* AmSb5O12 [R-3m]: DFT-r2SCAN conduction-band density-of-states effective mass 11 mₑ, effective conduction band density of states (300 K) 8.9e+20 cm⁻³, spacing of the two lowest conduction bands in the spin channel of the CBM 1.76 eV, absolute energy difference between the majority- and minority-spin conduction band edges 1.85 eV, mh 29 mₑ, hole DOS mass mdh 13 mₑ
* Sc3Co3Zn8 [Immm]: DFT-r2SCAN N_3d(EF) of Sc in states/(eV·Sc atom) 0.94, N_3d(EF) of Co in states/(eV·Co atom) 0.60, N_3d(EF) of Zn in states/(eV·Zn atom) 0.011
* La4MgAg [P4/mmm]: DFT-r2SCAN shear modulus 19.0 GPa, elastic modulus (E) 47.6 GPa, Poisson ratio 0.25, density 5.86 g/cm3, incompressibility K 32.1 GPa, universal anisotropy factor AU 1.4
* tetragonal LiMnO2 [I41/amd]: r2SCAN+U unsigned quadrupole coupling constant (QCC) of Mn 12.7 MHz, frequency of the uppermost Mn NQR line 3.69 MHz, Vzz at the O nucleus -2.64 ×10²¹ V/m², EFG asymmetry parameter η at the O site 0.82, unsigned quadrupole coupling constant (QCC) of O 1.63 MHz, frequency of the uppermost O NQR line 0.445 MHz
* lanthanum titanium oxide (LaTi11O20) [P-1]: r2SCAN+U occupation n_2p per O atom 5.0, mean energy of the filled oxygen 2p states measured from the valence band edge -5.14 eV
* rubidium barium cadmium phosphide (Rb2BaCdP2) [Pmc21]: r2SCAN+rVV10 shortest Cd–P bond length 2.63 Å, shortest Rb–P bond length 3.29 Å, shortest Ba–P bond length 3.30 Å
* Cs2SbF8 [C2/m]: DFT-HSE06 theoretical Eg (direct) 4.38 eV, theoretical electronic band gap Eg with SOC included 4.38 eV
* strontium copper germanide (Sr2CuGe2) [C2/m]: DFT-r2SCAN optical absorption per unit volume of a small spherical particle in water between 400 and 700 nm 17 μm²/μm³, optical absorption per unit volume of a small spherical particle in water between 700 and 1350 nm 6.7 μm²/μm³